Simulation summary

Formula, Space group, System, Theory, Remark, Result
MnFe2Ni3, P4/nmm, "(100) surface, 10.4 Å film", DFT-HSE06, -, N(E) within ~0.2 eV of EF 0.338 states/eV per atom; electron spin polarization in an energy window around EF -21.02 %; maximum local spin moment 4.236 μB
ScAuIn, P-6m2, "(11-20) surface, 7.0 Å film", DFT-r2SCAN, -, N(E) within ~0.2 eV of EF 0.664 states/eV per atom
(010) orthorhombic Fe2CoNi3 surface, Cmmm, d_slab = 10.4 Å, DFT-HSE06, -, N(E) within ~0.2 eV of EF 0.402 states/eV per atom; maximum local spin moment 3.428 μB
MgTiCuIn, -, "(110) film, approximately 11 Å thick, with Sn on the outermost In sites", HSEsol, -, N(E) within ~0.2 eV of EF 0.365 states/eV per atom; electron spin polarization in an energy window around EF -14.61 %; maximum local spin moment 1.135 μB
(101) tetragonal Nb4GaGe surface, P4/mcc, d_slab = 10.0 Å, DFT-r2SCAN, -, N(E) within ~0.2 eV of EF 0.733 states/eV per atom
(010) orthorhombic In5AlAs3Sb3 surface, Amm2, d_slab = 8.6 Å, DFT-r2SCAN, -, N(E) within ~0.2 eV of EF 0.395 states/eV per atom
(010) orthorhombic Ta6W5Mo surface, Immm, d_slab = 13.6 Å, DFT-r2SCAN, -, N(E) within ~0.2 eV of EF 0.775 states/eV per atom
(100) tetragonal AgAl3 surface, P4/nmm, d_slab = 5.7 Å, DFT-HSE06, -, N(E) within ~0.2 eV of EF 0.243 states/eV per atom
(100) monoclinic Cr4Fe surface, C2/m, d_slab = 11.5 Å, DFT-r2SCAN, doubtful, N(E) within ~0.2 eV of EF 0.829 states/eV per atom; electron spin polarization in an energy window around EF 3.43 %; maximum local spin moment 2.823 μB
Sc4FeGa3, P4/mmm, "(110) surface, 4.5 Å film", DFT-r2SCAN, -, N(E) within ~0.2 eV of EF 0.674 states/eV per atom
tetragonal Sc5SbTe4, I4/m, -, DFT (LDA), -, N(E) within ~0.2 eV of EF 0.700 states/eV per atom
Ta2Mn, I4/mmm, "(001) surface, 4.8 Å film", MS-B86bl, -, N(E) within ~0.2 eV of EF 1.010 states/eV per atom; electron spin polarization in an energy window around EF 9.81 %; maximum local spin moment 0.690 μB
orthorhombic ordered Hf0.75Ti0.25Bi, Pmmn, "sheet, 1L", r2SCAN+SOC, doubtful, N(E) within ~0.2 eV of EF 0.605 states/eV per atom
(100) tetragonal NdCuAl3 surface, I4mm, d_slab = 6.3 Å, DFT-PBEsol, -, N(E) within ~0.2 eV of EF 1.872 states/eV per atom; electron spin polarization in an energy window around EF 67.67 %; maximum local spin moment 3.461 μB
tetragonal SrMg2Y, P4/mmm, -, DFT (LDA), -, N(E) within ~0.2 eV of EF 1.115 states/eV per atom; mean Fermi speed 2.578 10⁵ m/s
(0001) trigonal Au2Zn3 surface, P-3m1, d_slab = 10.6 Å, DFT-PBEsol, doubtful, N(E) within ~0.2 eV of EF 0.308 states/eV per atom